Calculated properties

Task: estimate the MVS result for a two-dimensional crystal of FeCuO (iron copper oxide) (P4/nmm) (number of layers: 1) (remark: not the ground state).
Answer: work function φ 4.32 eV

Q: What does HSE give for the intermetallic Ni₆Ga₈Al(10-11) surface (R-3) (t_film = 11.1 Å)?
A: The work function φ is 4.55 eV.

Q: What does HSEsol give for the (11-20) surface of V₂AlN (vanadium aluminum nitride) (P6₃/mmc) (t_film = 5.7 Å)?
A: The work function φ is 3.82 eV.

Task: estimate the MS1 result for the intermetallic Ir₃Ga₂Al(101) surface (P4/mmm) (t_film = 8.6 Å).
Answer: work function φ 4.28 eV